Simulation summary

| crystal | space group | system | method | remark | calculated widest gap in the density of states around E_F [eV] | calculated gap between the highest occupied and lowest unoccupied levels [eV] |
|---|---|---|---|---|---|---|
| Ba2HfZrO6 | P4/mmm, #123 | K dopant on a Ba site (KBa), 25% K-doped | revPBE | doubtful: the moment doesn't fit the electron count, so bands are partly filled on this k-mesh | 3.465 | 0.000 |
| GeBi2Te4 | - | isolated sheet | HSE06@PBE | - | 0.734 | 0.734 |